First-principles data

| Compound | Symmetry | Method | Remark | Pugh's ratio B/G | P-wave velocity V_P [km/s] | Transverse speed of sound [km/s] | Debye sound velocity v_D [km/s] | Debye temperature θ_D [K] | Minimum lattice thermal conductivity κ_min [W m-1 K-1] |
|---|---|---|---|---|---|---|---|---|---|
| RbNb4Br11 | No. 51 | r2SCAN+rVV10 | - | 1.77 | 3.17 | 1.80 | 2.00 | 199 | 0.42 |
| YTiSbO6 | No. 163 | DFT-r2SCAN | - | 2.15 | 7.07 | 3.79 | 4.23 | 543 | 1.5 |
| NaTaCl6 (sodium tantalum chloride) | No. 14 | r2SCAN+rVV10 | - | 1.92 | 2.66 | 1.47 | 1.64 | 167 | 0.36 |
| Ag4AuGa3 | No. 139 | DFT-r2SCAN | metallic, and in good metals electrons carry most of the heat | 6.87 | 3.31 | 1.16 | 1.32 | 152 | 0.47 |
| Co3Ni7 | No. 38 | DFT-r2SCAN | metallic, and in good metals electrons carry most of the heat | 2.06 | 6.25 | 3.39 | 3.79 | 513 | 1.5 |
| HoNi2B2C (holmium nickel borocarbide) | No. 139 | DFT-r2SCAN | metallic, and in good metals electrons carry most of the heat | 2.41 | 6.13 | 3.16 | 3.54 | 480 | 1.4 |
| HoNiAl2 | No. 63 | DFT-r2SCAN | metallic, and in good metals electrons carry most of the heat | 1.55 | 5.31 | 3.13 | 3.47 | 399 | 0.96 |
| Nb3Rh2Au | No. 123 | DFT-r2SCAN | metallic, and in good metals electrons carry most of the heat | 2.88 | 5.24 | 2.55 | 2.87 | 337 | 0.90 |